DFT results

orthorhombic Ti4CN3 (Cmmm, orthorhombic) by HSE06 (remark: doubtful: it includes the strain energy of another functional's geometry) => heat of formation -1.69 eV atom⁻¹
CuGaP2Se6 (P-31c), on the lattice of AgGaP2Se6 by HSE06+D3 => theoretical minimum direct band gap 1.308 eV
triclinic FeGe2F6 (P-1, triclinic) by rev-vdW-DF2 => largest on-site spin moment 3.646 μ_B
rhombohedral ScKTe2 (R-3m, rhombohedral) by PET-OMat-S (machine-learned potential) => compression modulus 30 GPa
triclinic Nb2VCr2N5 (P-1, triclinic), P-1 order by PBEsol+DMFT => largest screened d-shell local moment in the paramagnetic phase 2.656 μ_B, max. instantaneous d moment 2.921 μ_B
monoclinic CI3F3Ge (C2/m, monoclinic) by r2SCAN+D3(BJ) => heat of formation -1.11 eV atom⁻¹
rhombohedral SnMgSi2O6 (R-3, rhombohedral) by rev-vdW-DF2 => heat of formation -2.48 eV atom⁻¹
orthorhombic C2H6I5SeTa (Cmc2_1, orthorhombic) by MS1 (remark: doubtful: it includes the strain energy of another functional's geometry) => heat of formation -0.34 eV atom⁻¹
Pd2Cu2Sn (C2/m), +1% biaxial strain in the (001) plane by r2SCAN => V/N 14.8 Å³/atom
rhombohedral Zn5CdS4Te2 (R3, rhombohedral) by r2SCAN => elastic Debye temperature θ_D 280.2 K
VMn2GaO6 (R3) by CHGNet 0.3.0 (machine-learned potential) => V/N 10.7 Å³/atom
trigonal Mg2HgS3 (P3m1, trigonal) by r2SCAN => V/N 23.7 Å³/atom
monoclinic AuAgS (C2/c, monoclinic) by HSE06+D3 (remark: doubtful: the cells may differ in a second way, such as a distortion that only some of them made, so their differences needn't come from the stated change) => total-energy difference E − E(ordered P21/m) 6.574 meV/atom
monoclinic C10H4Cl2N4Se4 (P2_1/c, monoclinic) by rVV10 => compression modulus 16 GPa
trigonal WHf4S4Se6 (P3m1, trigonal) by vdW-DF-cx (remark: doubtful: it includes the strain energy of another functional's geometry) => heat of formation -1.31 eV atom⁻¹
tetragonal Ir2SrSi2 (I4/mmm, tetragonal), +3% uniaxial strain along [100] by PBEsol => theoretical band gap 0.00 eV
La2AgN2O (C2/m) by r2SCAN => hole effective mass m_h* harmonically averaged over directions 0.576 m_0
ZnCu4In (F-43m), on the lattice of MgCu4In by r2SCAN => average nearest-neighbor distance ⟨d_NN⟩ 2.608 Å, ⟨d_NN⟩ (Zn site, 16-fold coordination) 2.929 Å
CsMg3CdP3 (Pmm2), on the lattice of CsMg3CdAs3 by EV93 => hole effective mass m_h* harmonically averaged over directions 1.360 m_0
Sn4AsP3 (Pm-3m) by r2SCAN => DOS near E_F (about ±0.2 eV) 0.323 states/eV per atom, G_H 39.74 GPa, VRH Young's modulus 102.3 GPa, stiffness matrix element C11 164.2 GPa, stiffness matrix element C12 37.70 GPa, stiffness matrix element C44 28.85 GPa
tetragonal NiIr6Ru (P4/mmm, tetragonal) by r2SCAN => DOS near E_F (about ±0.2 eV) 0.982 states/eV per atom, G_H 212.0 GPa, VRH Young's modulus 529.5 GPa, stiffness matrix element C11 577.1 GPa, stiffness matrix element C12 241.7 GPa, stiffness matrix element C13 238.1 GPa
tetragonal Co4TaSc3 (P4/mmm, tetragonal) by PBEsol+DMFT => largest screened d-shell local moment in the paramagnetic phase 0.372 μ_B, max. instantaneous d moment 1.472 μ_B, mass enhancement factor 1.543
tetragonal Al2Co5Ti3 (P4/mmm, tetragonal) by r2SCAN => V/N 12.6 Å³/atom
Mg3La3Pt2Pd (P-62m), +0.5% biaxial strain in the (0001) plane by PET-OMat-S (machine-learned potential) => E_strained − E_unstrained 0.239 meV/atom, mean in-plane stress σ_∥ (positive = tensile) 0.319 GPa